Relaxed structures from a DFT study of the aqueous half-reaction [WOF3(OH)(H2O)]⁻ + H⁺ + e⁻ ⇌ [WF3(OH)2(H2O)]⁻

They can include metastable forms and fragments. Learned potentials proposed many of the starting structures.

A dissolved species (3 F, 3 H, 3 O and 1 W atoms, charge -1, doublet), relaxed in B3LYP-D4 in a continuum of water:
10
pbc="F F F"
W -0.702 0.476 -0.192
F -0.07 1.435 1.413
F -0.856 -0.946 -1.549
F -1.781 -0.676 1.017
O 0.826 -1.153 0.697
O -1.886 1.59 -0.76
O 0.972 1.04 -1.064
H 0.591 -1.509 1.57
H 1.158 0.595 -1.907
H 1.746 -0.852 0.775

A dissolved species (3 F, 1 H, 2 O and 1 W atoms, charge -1, doublet), relaxed in B3LYP-D4 in a continuum of water:
7
pbc="F F F"
W -0.107 -0.228 -0.317
F -0.628 1.19 -1.57
F 1.165 -1.078 0.912
F 1.23 -0.661 -1.682
O -1.464 -1.279 -0.305
O -0.287 1.152 1.051
H 0.092 0.905 1.912

A dissolved species (3 F, 3 H, 3 O and 1 W atoms, charge -1, doublet), relaxed in B3LYP-D4 in a continuum of water:
10
pbc="F F F"
W -0.237 -0.309 -0.242
F 0.677 -0.507 -1.989
F -0.183 1.648 -0.686
F -1.3 0.307 1.313
O 0.291 -1.814 0.448
O -1.906 -0.715 -1.162
O 1.699 0.481 0.65
H 1.958 0.091 1.502
H 1.704 1.445 0.778
H -2.703 -0.626 -0.613

A dissolved species with 12 outer waters (3 F, 27 H, 15 O and 1 W atoms, charge -1, doublet), relaxed in B3LYP-D4 in a continuum of water:
46
pbc="F F F"
W -1.769 -1.089 0.157
F -1.478 0.254 1.622
F -1.51 -2.499 -1.209
F -1.97 -2.541 1.536
O 0.348 -1.624 0.675
O -3.449 -0.775 -0.052
O -0.941 0.206 -1.081
H 0.654 -1.841 1.6
H -1.029 0.059 -2.061
H 1.142 -1.384 0.134
O 0.953 -2.711 -2.522
H 0.082 -2.66 -2.078
H 1.536 -2.139 -1.979
O -1.212 0.257 -3.767
H -0.487 -0.229 -4.224
H -0.966 1.209 -3.791
O -1.81 2.807 -0.95
H -1.589 1.843 -0.937
H -1.284 3.163 -0.214
O -0.368 -0.059 4.113
H -0.824 0.078 3.256
H 0.229 0.724 4.191
O 1.124 -2.132 3.175
H 2.068 -1.942 3.292
H 0.65 -1.38 3.618
O 1.245 2.189 3.968
H 0.947 2.364 3.039
H 2.181 1.949 3.891
O -0.698 3.006 -3.477
H 0.248 3.196 -3.39
H -1.051 3.047 -2.554
O 2.451 -0.979 -0.902
H 3.338 -1.083 -0.526
H 2.271 -0.006 -0.944
O 0.735 -1.361 -4.88
H 1.589 -0.929 -5.034
H 0.858 -1.88 -4.042
O 0.143 2.522 1.47
H 0.718 2.288 0.709
H -0.48 1.77 1.519
O -2.215 -2.339 4.267
H -1.619 -1.603 4.486
H -2.14 -2.416 3.293
O 1.395 1.505 -0.843
H 0.517 1.047 -0.962
H 1.466 2.118 -1.59

A dissolved species with 12 outer waters (3 F, 27 H, 15 O and 1 W atoms, charge -1, doublet), relaxed in B3LYP-D4 in a continuum of water:
46
pbc="F F F"
W -1.414 0.579 1.433
F -0.831 2.055 2.587
F -1.644 -1.216 0.6
F -2.474 -0.101 2.993
O 0.168 -0.531 2.647
O -2.676 1.352 0.54
O 0.156 0.951 0.291
H 0.139 -1.52 2.726
H 0.733 0.183 0.062
H 1.12 -0.286 2.479
O -0.032 -3.24 2.825
H 0.429 -3.65 3.572
H -0.991 -3.214 3.08
O 0.148 -3.095 0.009
H -0.559 -2.424 0.143
H 0.273 -3.446 0.914
O -3.708 2.608 -1.699
H -3.372 2.142 -0.899
H -4.392 2.022 -2.058
O -2.665 -2.799 3.362
H -2.952 -2.965 4.272
H -2.653 -1.82 3.271
O -1.646 2.999 -3.459
H -2.406 2.877 -2.835
H -1.54 3.959 -3.541
O 0.119 -2.873 -2.829
H 0.492 -3.63 -3.306
H 0.187 -3.114 -1.882
O 1.75 -0.587 -3.018
H 1.11 -1.332 -3.056
H 1.217 0.229 -2.872
O 0.525 1.798 -2.287
H 0.243 1.571 -1.369
H -0.246 2.248 -2.71
O 2.75 0.089 2.071
H 2.666 -0.362 1.2
H 2.694 1.042 1.829
O 2.133 2.656 1.09
H 1.33 2.13 0.848
H 2.526 2.861 0.213
O 2.016 -1.076 -0.311
H 2.064 -0.906 -1.282
H 1.436 -1.867 -0.211
O 2.882 3.047 -1.613
H 2.87 3.978 -1.882
H 2.025 2.675 -1.94
